Task: estimate the MACE-MPA-0 (machine-learned potential) result for Li2SrSnTe2Se2 (Fmm2, orthorhombic).
Answer: ΔE_f -1.01 eV atom⁻¹

Task: estimate the r²SCAN result for NaLi2P (Fm-3m, cubic).
Answer: direction-averaged hole mass m_h (harmonic mean) 0.399 mₑ

Task: estimate the r2SCAN+SOC result for ZnHgTe2 (P3m1, trigonal) (+1.5% (11-20) biaxial strain).
Answer: energy relative to the unstrained structure 3.362 meV atom⁻¹ and average in-plane stress (tensile positive) 1.113 GPa

Task: estimate the EAM (force field) result for Ti2Co2Cu (Immm).
Answer: lowest zone-centre optic mode frequency (negative when imaginary) -65.22 cm⁻¹

Q: What does r²SCAN give for Mg2Zn2STe3 (Pmm2, orthorhombic) (under uniaxial strain of +3% in the [100] direction, other dimensions fixed)?
A: The energy relative to the unstrained structure is 5.778 meV atom⁻¹ and the uniaxial stress σ (positive in tension) is 2.111 GPa.

Q: What does r2SCAN+D3(BJ) give for Sn2PtS4Se2 (C2/m) (+1% biaxial strain in the (100) plane)?
A: The energy relative to the unstrained structure is 0.938 meV atom⁻¹ and the average in-plane stress (tensile positive) is 0.648 GPa.

Q: What does r²SCAN give for Y2ZnAl (Fm-3m, cubic)?
A: The ΔE_f is -0.45 eV atom⁻¹.

Q: What does r²SCAN give for Al5PSb4 (I-4) (on the lattice of Ga5PSb4)?
A: The avg. NN distance r_NN is 2.515 Å and the average distance from the Al site to its 4 nearest neighbors is 2.597 Å.